Sc3TeS (P21/m) by r²SCAN → magnetic moment 0.0 μB per atom
LaTaO<sub>4</sub> (lanthanum tantalate) (#13) by r²SCAN → shear elastic modulus 59 GPa, elastic modulus 155 GPa
La<sub>2</sub>Tm<sub>6</sub>CP<sub>6</sub> (#225) by r²SCAN (remark: 4f levels left out) → calculated energy band gap 0.0 eV
Pb4Fe2Cr3Sb3O16 (Cm) by r2SCAN+U → magnetic moment 0.0 μB per atom
Cu<sub>2</sub>MgHfO<sub>4</sub> (#10) by r2SCAN+U → cell volume per atom 13 Å³ per atom
Po<sub>2</sub>Te<sub>3</sub> (#166) by r2SCAN+rVV10 → calculated energy band gap 0.0 eV
α-tin selenide by r²SCAN → shear elastic modulus 18 GPa, elastic modulus 43 GPa [expt.: shear modulus = 9.7 GPa (ultrasonic pulse echo), Young's modulus = 39 GPa (α)]
VNiPt2 (Pmmn) by r²SCAN → shear elastic modulus 96 GPa, elastic modulus 256 GPa